According to RPBE, Ni at the Σ17 (530)[001] symmetric tilt grain boundary in bcc Mo (1.15 solute atoms per nm²) (remark: the same calculation in r2SCAN missed its lab check) has an energy change on moving the solute from its most stable bulk Mo site to the most stable segregation site (negative if bound) of -1.11 eV.